Computed values

r²SCAN with HSE06 band edges run on AlScN2 (Pmc2_1, #26), point defect Si_{Al} finished: unpaired electrons (charge +1) = 0.00, unpaired electrons (charge 0) = 1, unpaired electrons (charge -1) = 0.00
r²SCAN+rVV10 with HSE06 band edges run on SrCa2P2 (P-3m1), interstitial P (remark: further charges may be stable) finished: unpaired electrons (charge +3) = 0.00, unpaired electrons (charge +2) = 1, unpaired electrons (charge +1) = 0.00, unpaired electrons (charge -1) = 0.00, unpaired electrons (charge -2) = 1, unpaired electrons (charge -3) = 0.00
r²SCAN with HSE06 band edges run on Zn4SeS3 (P-43m), Al on Zn's site, in the growth that favours it most finished: formation energy with Fermi level at valence band top (charge +1) = -1.80 eV, formation energy with Fermi level at valence band top (charge 0) = 1.20 eV, formation energy with Fermi level at valence band top (charge -1) = 4.52 eV
r²SCAN with HSE06 band edges run on Cd2GeSiP4 (I-4, #82), point defect V_{P}, in the growth regime where the defect forms most readily finished: formation energy with Fermi level in mid gap = 2.01 eV